{"compound": "amorphous InGaZnO4 (cooled at 3 K/ps)", "system": "In atom (bonded to 6 O at 2.08 to 2.33 Å), defect-free, quenched sample 3", "method": "HSE06 on r2SCAN geometries", "remark": "such values missed their lab check, which had only other elements; a learned potential made the glass", "quadrupole coupling C_Q of ¹¹⁵In [MHz]": 161}